Simulation summary

compound  case  method  remark  result
a-HfO2 with a surface OH coverage of 6.7 per nm²  reaction HfCl4 → HfCl3* + Cl* at a full inhibitor layer of FC6H4NH2 (bound by FC6H4NH2 + OH* → C6H5NF* + H2O; 3.3 per nm²), less one molecule per cell,, supercell area 1.19 nm², p_gas = 10 Pa  transition-state theory on r²SCAN+rVV10  not checked against measurements; one patch of a glass that a learned potential made; the product can fall back, so it assumes a further step that takes 1 s; with estimated vibrations  base-10 logarithm of the per-site net rate in s⁻¹ at 150 °C, assuming no competing reactions -10.8; base-10 logarithm of the per-site net rate in s⁻¹ at 250 °C, assuming no competing reactions -8.6; base-10 logarithm of the per-site net rate in s⁻¹ at 350 °C, assuming no competing reactions -7.1
α-cristobalite SiO2(101) surface with a single-silanol density of 4.9 nm⁻²  reaction O-H* + HfCl4 → O-HfCl3* + HCl at a full inhibitor layer of (dimethylamino)trimethylsilane (bound by SiMe3(NMe2) + H* → SiC3H9* + C2H7N; 2.5 per nm²), less one molecule per cell,, supercell area 1.63 nm², p_gas = 10 Pa  transition-state theory on optB88-vdW//r²SCAN+rVV10  not checked against measurements; from a constrained structure, not a true saddle; with estimated vibrations  base-10 logarithm of the per-site net rate in s⁻¹ at 150 °C, assuming no competing reactions 4.1; base-10 logarithm of the per-site net rate in s⁻¹ at 250 °C, assuming no competing reactions 4.0; base-10 logarithm of the per-site net rate in s⁻¹ at 350 °C, assuming no competing reactions 3.6
Ru (0001), bare  H2O adsorbed on a full inhibitor layer of chlorotrimethylsilane (bound by SiMe3Cl → SiC3H8Cl* + ½ H2; 2.5 per nm²), 1.57 nm² periodic slab model  RPBE//r²SCAN+rVV10  r2SCAN+rVV10 missed its lab check on layers' densities and losses; includes a rearrangement of the surface; some of the layer's molecules broke further as it was packed  molecular E_ads, negative for exothermic adsorption 0.09 eV
bare TiN(100) slab  reaction Hf(MeCp)2Me2 → C14H19Hf* + H* (by C-H scission, with the H going to the surface's N; Hf(MeCp)2Me2 = dimethylbis(methylcyclopentadienyl)hafnium), 1.78 nm² periodic slab model  optB88-vdW//r²SCAN+rVV10  not checked against measurements  energy of the adsorbed products relative to the separated reactants -0.15 eV